clean h-La<sub>2</sub>O<sub>3</sub>(0001) surface, surface O atom (bonded to 3 La, and to N of the adsorbate; 0.6 Å above the adsorbate-free surface's top heavy atom) beside reacted NF3 (split into NO (with O from the slab, on La and O) and 3 × F (on La)), surface coverage 0.83 nm⁻² by r2SCAN ΔSCF on r2SCAN+rVV10 geometries (remark: its lab check passed, but had no case like this; the substrate's O line converged slowly; other products may be lower; a little less sure, as it converged slowly) => O 1s BE shift from the substrate signal 3.65 eV, screening component of the substrate-referenced oxygen 1s binding-energy shift 0.90 eV
perovskite cell of 8 CaTiO<sub>3</sub> units with co-substitution of 1 Ca by Ba and 1 Ti by Zr, one special quasirandom structure, stress-free by HSE06 on r2SCAN+rVV10 geometries (remark: not checked against measurements; the perovskite cell's tilts and polarity may come from its cation order) => energy measured from the phase-separated perovskites 0.875 CaTiO<sub>3</sub> + 0.125 BaZrO<sub>3</sub> 130.0 meV per formula unit
Ru(0001), with a quarter layer of O in hcp hollows (2×2), band of the C-H stretch of CH3 bonded to N (the 3rd highest in wavenumber of 3 such; one mode per cell) at the reacting site after the step Ti(NMe2)4 → Ti(NMe2)3* + NMe2*, 1.0 nm² cell by rev-vdW-DF2 (remark: not checked against measurements; the product may have lower forms) => infrared intensity per cell for polarization perpendicular to the surface 35 km/mol
O-site C with added H close to the a-HfO<sub>2</sub>/a-InGaZnO<sub>4</sub> interface, 0.9 Å into the a-InGaZnO<sub>4</sub> from interface 1 by TASK (remark: one site in one model; the glass itself may hold the carrier; the passivant doesn't stay bonded at the defect; includes a wider rearrangement of the stack; an unsure charge correction; its depth differs with its charge; the same calculation in HSE06 missed its lab check) => (+7/+5) charge transition level above the VBM of amorphous InGaZnO<sub>4</sub> 0.63 eV
ZrHfO<sub>4</sub> [Pc, No. 7], silicon-oxygen pair (Si<sub>Hf</sub>–O<sub>i</sub>), polar orthorhombic phase, Hf and Zr in alternate (001) planes, charge +1, spin 1/2, about C1 symmetry, nucleus: O with 1 Si at 1.88 Å, 1 Hf at 2.09 Å and 1 Zr at 2.19 Å, 2.43 Å from the atom with the most spin by PBEsol on HSE06 geometries (remark: this charge is never the stable one) => a<sub>iso</sub>(¹⁷O) -1.75 MHz, ¹⁷O dipolar hyperfine coupling T (A∥ = a<sub>iso</sub> + 2T) -7.55 MHz, C<sub>Q</sub>(¹⁷O) -3.06 MHz, integrated spin magnetization in the atom's Voronoi volume 0.046 electrons
wurtzite GaN with Mg on 16.7% of the cation sites and Si on 16.7% of the cation sites, (0001) film at 0% biaxial strain, one quasi-random Ga32Mg8Si8N48 cell, uniform polarization reversal through the layered hexagonal structure by r2SCAN+rVV10 (remark: this method missed its lab check; real films switch at far lower fields) => intrinsic coercive field from the maximum slope of the switching path, forward 42.6 MV/cm, intrinsic coercive field from the maximum slope of the switching path, backward 43.6 MV/cm
gas-phase ligand exchange via proton transfer HfF4 + (CH3)2NNH2 → Hf(CH3N(CH3)NH)F3 + HF by ωB97M-V//ωB97X-D3(BJ) (remark: this method missed its lab check on transition metals' reaction enthalpies) => ΔH<sub>r</sub>(T = 298 K) 49.5 kJ mol⁻¹, ΔG<sub>rxn</sub> (100 °C, 1 bar) 57.9 kJ mol⁻¹, ΔG<sub>rxn</sub> (200 °C, 1 bar) 60.3 kJ mol⁻¹, ΔG<sub>rxn</sub> (300 °C, 1 bar) 62.5 kJ mol⁻¹, ΔG<sub>rxn</sub> (400 °C, 1 bar) 64.6 kJ mol⁻¹
a shorted capacitor of tetragonal (P4mm) PbTiO3 (001) on SrO-ended SrRuO3(001) and under SrO-ended SrMoO3(001), 17 cation planes thick, ending in TiO2, cubic perovskite SrRuO3 and cubic perovskite SrMoO3 strained to fit the film, abrupt single-domain model, polarized away from the top interface, reached by spontaneous reversal from the opposite polarity, planes counted from the interface that the polarization points away from by r2SCAN+rVV10 (remark: not checked against measurements) => local density of states at the Fermi energy in cation plane 1 0.010 per eV per cation, local density of states at the Fermi energy in cation plane 2 0.00057 per eV per cation, local density of states at the Fermi energy in cation plane 3 0.00022 per eV per cation, local density of states at the Fermi energy in cation plane 4 2e-05 per eV per cation, local density of states at the Fermi energy in cation plane 5 9.2e-06 per eV per cation, local density of states at the Fermi energy in cation plane 6 2.2e-06 per eV per cation
gaseous Cu(nacnac)(OH2), name: aqua(N,N'-dimethyl-2,4-pentanediiminato)copper by PBE0-D3(BJ)//ωB97X-D3(BJ) (remark: not checked against measurements; the ion is at best metastable) => anion vertical detachment energy (anion consists of loosely bound fragments) 0.49 eV
the reaction TiCpCl3* → TiCpCl2* + Cl* on Si-terminated C54-TiSi2(111) precovered with 5.1 I per nm², 1.36 nm² cell by harmonic transition-state theory on RPBE//rev-vdW-DF2 (remark: may be too fast, as any rise to the separated fragments isn't counted; the reactant is unbound in this method, so this means little) => decadic logarithm of the forward rate coefficient in s⁻¹ at 200 °C 4.0, decadic logarithm of the forward rate coefficient in s⁻¹ at 300 °C 5.4, decadic logarithm of the forward rate coefficient in s⁻¹ at 400 °C 6.3
(110) surface of silicon with every outermost atom terminated by a single hydrogen atom, etch step (*Si)(*SiH)2Si• + SF6(g) → (*Si)(*SiH)2SiF + SF5(g) (the dangling bond taking F from SF6), simulation cell of 1.25 nm² by RPBE//r2SCAN+rVV10 (remark: r2SCAN+rVV10 missed its lab check on barriers; semilocal DFT tends to lower or remove radicals' barriers) => activation energy E<sub>a</sub> with respect to the adsorbed reactant state 0.22 eV, TS energy relative to isolated reactants 0.23 eV, transition-state energy relative to the adsorbed products 1.93 eV, overall E<sub>a</sub> (max. rise from any state to a later one, incl. desorption) 0.23 eV
gaseous As(NH2)(OtBu)2, name: aminobis(tert-butoxy)arsine by G0W0@ωB97X-D3(BJ)//ωB97X-D3(BJ) (remark: not checked against measurements) => binding energy of occupied level 20 counted down from the HOMO, degenerate levels counted once 22.4 eV, binding energy of occupied level 21 counted down from the HOMO, degenerate levels counted once 24.8 eV, binding energy of occupied level 22 counted down from the HOMO, degenerate levels counted once 26.7 eV, binding energy of occupied level 23 counted down from the HOMO, degenerate levels counted once 30.0 eV, binding energy of occupied level 24 counted down from the HOMO, degenerate levels counted once 30.7 eV
V_S–C_S vacancy–substitution complex, coplanar, in isolated monolayer 2H-WS<sub>2</sub> by dielectric-dependent range-separated hybrid r2SCAN (remark: a charge is only barely stable; such values missed their lab check) => transition level ε(0/+) measured from the VBM 0.12 eV, transition level ε(0/+) measured down from the CBM 2.81 eV, defect level ε(+1/0) with respect to the vacuum level -6.32 eV
SiI<sub>2</sub>OH/Mo<sub>5</sub>Si<sub>3</sub>(110) (Si-terminated) by rev-vdW-DF2 (remark: some starts fell apart, so it may be short-lived) => Bader net charge Q<sub>ads</sub> -0.36 e, work function change upon adsorption at one adsorbate per 1.01 nm² 0.14 eV, ω<sub>max</sub> of the adsorbate (harmonic) 3579 cm⁻¹
non-crystalline Ga-Zn oxide of metal composition Ga:Zn = 5:1, O atom (bonded to 3 Ga; 3.61 Å from the defect) at an O vacancy with one H 2.0 Å away (charge -1; as H on metal; the missing O was bonded to 3 Ga; the metals nearest to the vacant site are Ga at 1.2 Å, Ga at 1.5 Å, Ga at 2.9 Å, Ga at 3.3 Å and Ga at 3.5 Å) by LAK on r2SCAN geometries (remark: such values missed their lab check; a learned potential made the glass; metals trap two of the electrons; includes a lasting rearrangement of the glass) => electric quadrupole coupling constant C_Q of the O-17 nucleus 4.77 MHz
vacancy-compensated La-doped ZrO<sub>2</sub> (monoclinic, P21/c) with 6.25% La on cation sites and 1.56% vacancies on O sites, epitaxially strained to the (001) plane of the polar phase at 0% biaxial strain, in its own lowest-energy orientation, single Zr<sub>30</sub>La<sub>2</sub>O<sub>63</sub> SQS by DFT-LDA (remark: not checked against measurements) => energy above the polar Pca2_1 film -10.5 meV per formula unit
monoclinic HfO<sub>2</sub>(-111) fluorinated to 18.3 F atoms/nm², C atom (bonded to 3 H and C; C-C 1.50 Å) of intact adsorbed Si(OEt)4, surface coverage 0.76 nm⁻² by HSE06 ΔSCF on r2SCAN+rVV10 geometries (remark: its lab check passed, but had no case like this; the surface is metastable, as it has a lower form; a bond of the surface opens) => C 1s binding energy (referenced to the vacuum level of the adsorbate-free surface, calibrated to one measured line) 291.12 eV
non-crystalline In-Ga oxide of metal composition In:Ga = 1:2, In atom (bonded to 6 O at 2.12 to 2.36 Å), quenched, defect-free, sample ID 6 by r2SCAN with semicore states (remark: such values missed their lab check, which had only other elements; a learned potential made the glass) => C_Q(¹¹⁵In) -168 MHz
reaction Rh(acac)(cod)* → Rh(CH3C(O)CHC(CH2)O)(cod)* + H* on Rh(111) precovered with 23.5 B per nm², 1.57 nm² cell, acac: acetylacetonate, cod: 1,5-cyclooctadiene by harmonic transition-state theory on rev-vdW-DF2 (remark: this method missed its lab check on clean surfaces' barriers; the layer has a lower arrangement that the search missed; the surface itself rearranges; the search may have missed a lower arrangement of the layer; may be too fast, as any rise to the separated fragments isn't counted) => log10 of the reaction probability per incident gas molecule at 300 °C 0.0
indiffusion of atomic oxygen at the silicon/titanium-terminated Ti<sub>5</sub>Si<sub>3</sub>(0001) surface, O coverage 2.1 atoms/nm², from the most stable surface site to the most stable subsurface site up to 2.15 Å deep by rev-vdW-DF2 + harmonic transition-state theory (remark: not checked against measurements) => log₁₀(k/s⁻¹) at 200 °C 0.8, log₁₀(k/s⁻¹) at 300 °C 2.9, log₁₀(k/s⁻¹) at 400 °C 4.4
Al7BN8 [Cm], interstitial Pd, an ordered alloy, in the growth that favours it most, with chemical potentials relative to the elements of -0.13 eV for Pd by r2SCAN with HSE06 band edges (remark: a lower state may be missing; the host itself is unstable; the chemical potentials are unsure; an unsure finite-size correction; not checked against measurements) => defect formation energy at the valence band maximum (q = +4) 0.26 eV, defect formation energy at the valence band maximum (q = +3) 0.86 eV
elementary step C<sub>2</sub>H<sub>2</sub>(ads) → CHC(ads) + H(ads) on CsCl-structured RuSi(110) terminated by both Ru and Si, at SiCl precoverage of 9.3 nm⁻², in-plane cell area 0.97 nm² by rev-vdW-DF2 (remark: not checked against measurements; the surface itself rearranges; the layer rearranges into a lower form than its reference; an adsorbed state may be short-lived; the layer has a lower arrangement that the search missed; the products may have a lower form, or attract) => reaction energy relative to isolated adsorbed species, without coadsorbate interactions 1.56 eV
clean InN(0001)-(2×2) with In adatoms, reaction B(C2H5)3(g) → B(C2H5)2* + C2H5* (dissociative adsorption; B(C2H5)2 goes to the In adatom and C2H5 to the In rest atom) at an adatom and the nearest rest atom (bare In and bare In), A = 1.30 nm² per surface cell by transition-state theory on HSE06-D3(BJ)//r2SCAN+rVV10 (remark: r2SCAN+rVV10 missed its lab check on barriers; its electronic state is in doubt; the path was followed in a higher electronic state; the surface has already gained unpaired spins) => log10 of the surface reaction rate constant in s⁻¹, starting from the adsorbed state, at 400 °C 5.2, log10 of the surface reaction rate constant in s⁻¹, starting from the adsorbed state, at 550 °C 6.6, log10 of the surface reaction rate constant in s⁻¹, starting from the adsorbed state, at 700 °C 7.6
amorphous In-Ga-Zn-O (In:Ga:Zn = 3:2:1), H atom (neighbours In at 1.93 Å (which has 5 O), In at 2.22 Å (5 O), In at 2.23 Å (5 O); nearest O at 2.61 and 2.66 Å) at an O vacancy holding one H (charge +1; as H on metal; the missing O was bonded to 3 In and 1 Ga; nearest metals In at 2.1 Å, In at 2.3 Å, In at 2.3 Å, Ga at 2.4 Å and Ga at 3.7 Å) by r2SCAN meta-GGA (remark: such values missed their lab check, which had only other elements; a learned potential made the glass) => quadrupolar coupling C_Q(²H) 0.020 MHz, electric field gradient asymmetry parameter 0.48
GeSe<sub>2</sub> with an amorphous structure, reaction Ge-Se + NH3 → Ge-NH2 + H-Se of one molecule with one Ge-Se bond, for one 2.37 Å Ge–Se bond chosen for its low-energy transition state, attacked Ge coordinated by 4 Se, leaving Se by 2 Ge, Ge–Se–Ge angle 101° by transition-state theory on r2SCAN+rVV10 (remark: not checked against measurements; a learned potential made the glass; may be several orders of magnitude too high; a higher saddle may lie on the way; no tunnelling or back reaction) => log₁₀ k (k in s⁻¹, from the reactant complex, 25 °C) 2.8, reaction rate per bond at 25 °C in equilibrium with a gas reservoir at 1 bar (log10 of the value in s⁻¹) 0.5
hydrolytic cleavage of the indium–phosphorus bond of the InP model compound In(OH)<sub>2</sub>(H<sub>2</sub>O)-PH<sub>2</sub> by H<sub>3</sub>O⁺ in aqueous acid, microsolvated by 6 additional H2O, c(etchant) = 1 mol/L, bond hydrolysis by ωB97M-V/SMD//B3LYP-D4 (remark: this method missed its lab check; the change with temperature is unreliable; the metal has fewer neighbors than in many solids, so may react far more easily than its film; the metal may hold too few waters; ωB97M-V's barriers on metals are below measured ones) => activation free energy at 80 °C (largest rise from the reactants or any earlier minimum) 89.0 kJ mol⁻¹, log₁₀(k<sub>TST</sub>/s⁻¹) per bond (80 °C, [etchant] = 1 M) -0.3, activation free energy at 160 °C (largest rise from the reactants or any earlier minimum) 90.6 kJ mol⁻¹, log₁₀(k<sub>TST</sub>/s⁻¹) per bond (160 °C, [etchant] = 1 M) 2.0
B-Nb<sub>2</sub>O<sub>5</sub>, cobalt dopant on a niobium site (Co<sub>Nb</sub>) by HSE06 hybrid DFT (remark: this method missed its lab check on levels) => emission linewidth at 300 K for hole capture by the -3 charge state 0.65 eV
the reactant complex of the gas-phase protolysis MoO2F2 + HN(CH3)2 → MoO2(N(CH3)2)F + HF, singlet by PBE0-D3(BJ)//ωB97X-D3(BJ) (remark: not checked against measurements) => enthalpy minus the summed enthalpies of the isolated reactants, all at 298 K -107.5 kJ mol⁻¹
clean (10-10) surface of GaN, Cl atom (bonded to Cl) of intact adsorbed Cl2, surface coverage 1.01 nm⁻² by r2SCAN ΔSCF on r2SCAN+rVV10 geometries (remark: not checked against measurements; at best metastable, as a reacted form is lower; less sure, as electrons probably drifted into a level that the hole pulls down) => Cl 2p3/2 core-electron binding energy shift (ΔCEBE) relative to Cl bound to Cl in an isolated Cl<sub>2</sub> molecule -5.46 eV, ΔBE_final-state(Cl 2p3/2) relative to Cl bonded to Cl in Cl<sub>2</sub>(g) -3.24 eV
AlZr<sub>3</sub> [Pm-3m, No. 221], chemical (antisite) disorder, S<sub>LRO</sub> = 0.00, versus 1 for the ordered crystal and 0 for random site occupancy, static ions, orientational average by LDA + Kubo-Greenwood on PBEsol geometries (remark: not checked against measurements; a cell changed shape, which a film might not allow) => residual electrical resistivity 111 μΩ-cm
clean rutile TiO<sub>2</sub>(110) slab, ordered monolayer of the carboxylic acid C11H5F17O2 (R-COOH → RCOO* + H*, R = 1H,1H,2H,2H-perfluorodecyl, H* on a surface anion), 3.49 molecules/nm², 2 per cell by r2SCAN+rVV10 on rev-vdW-DF2 geometries (remark: not checked against measurements; sensitive to the slab's thickness; protons moved, so the layer isn't quite the equation's product) => reaction energy per molecule relative to the uncoated surface and gas-phase molecules (negative = favorable) -2.51 eV
hafnon (HfSiO<sub>4</sub>), phosphorus-titanium pair (P<sub>Si</sub>–Ti<sub>Hf</sub>), charge -2, spin 1/2, about C1 symmetry, nucleus: P with 3 O at 1.56 to 1.59 Å and 1 Si at 2.30 Å, part of the defect, 2.95 Å from the atom with the most spin by r2SCAN on HSE06 geometries => integrated spin magnetization in the atom's Voronoi volume 0.001 electrons